Calculated properties

Formula	Space group	System	Theory	Remark	Result
Zn2SiO4 (amorphous)	-	reaction Si-O + H2 → Si-H + H-O of one molecule with one Si-O bond, typical-bond average, N = 3	rev-vdW-DF2 on r2SCAN+rVV10 geometries	barely checked against measurements; a learned potential made the glass; probably about 0.2 eV too low, to judge by coupled cluster on molecules; the search is unsure in glasses with a metal; reducing the cations instead may be far more favourable; many such bonds gave no path; at some sites the attacked bond doesn't fully break; a higher saddle may lie on the way; at some sites a higher saddle may lie on the way	relative TS energy ΔETS (w.r.t. the gas-phase reactant and guest-free glass) 1.95 eV; activation energy relative to the molecule's lowest-energy state next to the bond 1.85 eV
monoclinic ZrO2(010) between TiN(001) electrodes	-	Ti atom (bonded to 4 N at 2.04 to 2.14 Å and 1 O at 2.23 Å; 3.3 Å from the defect's centre; in the electrode's outer plane) at Al on N's site (2.4 Å into the monoclinic ZrO2(010) from the electrode's outer plane) in a stack	PBEsol ΔSCF on r2SCAN geometries	atoms' shifts narrowly missed their lab check; one small model of the interface; the stack has a lower, rebuilt form; includes a wider rearrangement of the stack; atoms move off their sites; the stack's own moments are left out	Ti 2p3/2 core-electron binding energy (CEBE) from the Fermi level, with one-line calibration to experiment 455.27 eV; Ti 2p core-level shift (CLS) referenced to the mean binding energy within the electrode in the absence of the defect -0.29 eV; initial-state (IS) core-level shift ΔEIS of Ti 2p, with the mean binding energy inside the electrode of the defect-free system taken as zero -0.28 eV; Ti 2p final-state shift vs. the mean peak position in the electrode interior in the absence of the defect -0.01 eV
amorphous In-Zn-O with In:Zn = 1:3	-	In atom (bonded to 6 O; 2.95 Å from the defect) at interstitial H (charge +1; as a hydroxyl; nearest metals Zn at 2.4 Å, Zn at 2.4 Å, Zn at 2.6 Å, In at 2.6 Å and In at 2.9 Å)	LAK on r2SCAN geometries	such values missed their lab check, which had only other elements; a learned potential made the glass	QCC C_Q for In-115 287 MHz
an O vacancy with added H near the interface of orthorhombic Hf0.5Zr0.5O2(100) on amorphous SiO2	-	5.9 Å into the orthorhombic Hf0.5Zr0.5O2 from interface 1	r2SCAN meta-GGA	one site in one model; the passivant doesn't stay bonded at the defect; a nearby site is lower; a lower state of another sort isn't counted; its depth differs with its charge; not checked against measurements	binding energy (positive if bound) relative to a free H atom (Fermi level at the VBM of orthorhombic Hf0.5Zr0.5O2) 4.13 eV
oxidation of the Si-H bond of Si(SiH3)2F-H by peracetic acid in HF-containing aqueous solution, Si(SiH3)2F-H modelling Si	-	microsolvated by 3 additional waters, 1 M etchant with its components preassociated, oxidation via a stepwise route	PBE0-D3(BJ)/SMD//B3LYP-D4	this method missed its lab check; the change with temperature is unreliable	log10 k (Eyring, per bond, k in s⁻¹, 80 °C, 1 M preassociated etchant) -0.5
vacant Ge site near the boundary between GeO2 and a Ge(001) substrate	-	2.1 Å deep on the Ge side of interface 1, 4 Ge bonds at the site	HISS	one site in one model; the defect moves or rebonds away from this site; includes a wider rearrangement of the stack; not converged with the cell's size; the same calculation in HSE06 missed its lab check	defect level (0/-1) above EV of germanium 0.40 eV; defect level (-1/-2) above EV of germanium 0.74 eV
amorphous In-Ga-Zn-O (In:Ga:Zn = 1:1:2)	-	O atom (bonded to 1 In, 1 Ga and 1 Zn; 2.98 Å from the defect) at an O vacancy with one H 2.1 Å away (charge -1; as H on metal; the missing O was bonded to 1 Ga and 3 Zn; the metals nearest to the vacant site are Ga at 1.5 Å, Zn at 1.7 Å, Zn at 1.8 Å, Zn at 2.0 Å and Zn at 3.3 Å)	r2SCAN meta-GGA	such values missed their lab check; a learned potential made the glass; it may ionize in a larger cell; metals trap two of the electrons, and in HSE06 such forms are almost never as stable as charge +1	NQCC C_Q for ¹⁷O 4.49 MHz; quadrupole asymmetry parameter η 0.39
amorphous In-Ga-Zn-O (In:Ga:Zn = 1:3:2)	-	in the absence of defects	r2SCAN ΔSCF	such values missed their lab check; a learned potential made the glass	change in the mean O 1s − In 3d binding-energy difference relative to crystalline In2O3, highest of 8 quenched samples 0.42 eV; 1σ of Δ⟨EB(O 1s) − EB(In 3d)⟩ over 8 quenched samples 0.12 eV; shift in mean EB(O 1s) − EB(Zn 2p) with respect to crystalline ZnO, mean over 8 quenched samples -0.24 eV; change in mean BE difference (O 1s minus Zn 2p) relative to crystalline ZnO, lower extreme of 8 quenched samples -0.33 eV; change in the mean O 1s − Zn 2p binding-energy difference relative to crystalline ZnO, highest of 8 quenched samples -0.14 eV; 1σ of Δ⟨EB(O 1s) − EB(Zn 2p)⟩ over 8 quenched samples 0.06 eV
bare GaAs(110)	-	etch step (*As)2(*AsH)GaCl → the surface without it + GaCl(g) (GaCl leaving; once the site has reacted with 1 HCl), 1.35 nm² cell	HSE06-D3(BJ)//r2SCAN+rVV10	a structure isn't fully relaxed; it's only for a move to another site; its electronic state is in doubt; its k-points omit Γ, so the gap may be too wide; the saddle may be that of another motion	calculated HOMO–LUMO gap of the thin slab at the transition state, including surface states 0.41 eV
thallium-doped Si3Ge (P-4m2) containing 3.8×10²⁰ cm⁻³ of substitutional Tl_Ge (3.12% of that sublattice)	-	ordered alloy phase, periodic dopants in the neutral charge state, undoped r2SCAN lattice vectors, spin-orbit effects omitted	HSE06 on r2SCAN geometries	not checked against measurements	penetration of the Fermi level into the valence band 0.179 eV; distance of the Fermi level below the bottom of the conduction band 0.904 eV
amorphous In-Ga oxide (In:Ga = 2:1)	-	O atom (bonded to 3 In and 1 Ga; 2.89 Å from the defect) at an O vacancy with one H 4.4 Å away (charge +1; as H on metal; the missing O was bonded to 1 In and 2 Ga; the metals nearest to the vacant site are Ga at 2.1 Å, Ga at 2.5 Å, In at 2.7 Å, In at 3.1 Å and Ga at 3.2 Å)	r2SCAN meta-GGA	not checked against measurements; a learned potential made the glass; without the cell's charged background, about 0.2 eV higher per unit of positive charge; with the core hole its sign may differ	initial-state contribution to the O 1s binding energy shift from the average over O atoms in the defect-free film 0.27 eV; ΔEB(O 1s, initial state) with respect to the same site in the defect-free cell 0.01 eV
TiN	Fm-3m	(100) cleavage through a layer of substitutional V on Ti sites, 2.79 V/nm² (1 per 4 in-plane primitive cells), charge-neutral cell, cleaved between planes 2.12 Å apart, Ti and N in the outermost layer of both faces	r2SCAN meta-GGA	-	largest site magnetic moment with the two halves pulled rigidly apart by 0.25 Å 1.60 μB; largest site magnetic moment with the two halves pulled rigidly apart by 0.38 Å 1.63 μB; largest site magnetic moment with the two halves pulled rigidly apart by 0.45 Å 1.64 μB; largest site magnetic moment with the two halves pulled rigidly apart by 0.65 Å 1.66 μB; largest site magnetic moment with the two halves pulled rigidly apart by 0.9 Å 1.66 μB; largest site magnetic moment with the two halves pulled rigidly apart by 1.4 Å 1.66 μB